First-principles data

## Sr4PBiS [I4mm]
MACE-MPA-0+D3(BJ) (machine-learned potential) results
ΔE_f: -1.17 eV atom⁻¹